First-principles data

Formula, Symmetry, Case, Functional, Remark, Result
Ag₂VAsO₆, "P-1, #2", -, DFT-PBEsol, -, lowest optical phonon frequency at Γ (imaginary shown as negative) 32.49 1/cm
Ba2Mg2P2O, P63/mmc, -, PET-OMat-S (machine-learned potential), -, lowest optical phonon frequency at Γ (imaginary shown as negative) 47.45 1/cm; direction-averaged lattice contribution to the thermal conductivity at 300 K 4.053 W/m-K; κ_lat ⊥ c at 300 K 4.084 W/m-K; c-axis phonon thermal conductivity κph at T = 300 K 3.991 W/m-K; orientation-averaged phonon thermal conductivity at 300 K for isotopically pure material 4.090 W/m-K
L-Mg₂NF, -, at a pressure of 5 GPa, DFT-PBEsol, -, lowest optical phonon frequency at Γ (imaginary shown as negative) 117.7 1/cm; direction-averaged lattice contribution to the thermal conductivity at 300 K 17.62 W/m-K; κ_lat ⊥ c at 300 K 20.00 W/m-K; c-axis phonon thermal conductivity κph at T = 300 K 12.88 W/m-K; orientation-averaged phonon thermal conductivity at 300 K for isotopically pure material 18.04 W/m-K
VTiGe₄, "C2/m, #12", -, PET-OMAD-S (machine-learned potential), -, lowest optical phonon frequency at Γ (imaginary shown as negative) 110.6 1/cm
Hf₃Si₂, "P4/mbm, #127", "-3% (110) biaxial strain, out-of-plane dimension fixed", DFT-PBEsol, -, lowest optical phonon frequency at Γ (imaginary shown as negative) 104.2 1/cm
YZrP₂, "R-3m, #166", -, PET-OMAD-S (machine-learned potential), -, lowest optical phonon frequency at Γ (imaginary shown as negative) 149.6 1/cm
SrPdMg, "P-6m2, #187", -, DFT-PBEsol, -, lowest optical phonon frequency at Γ (imaginary shown as negative) 71.23 1/cm
BaLaNO, "R3m, #160", -, DFT-PBEsol, doubtful: the cell's symmetry or starting geometry may have kept it from a lower structure, lowest optical phonon frequency at Γ (imaginary shown as negative) 52.73 1/cm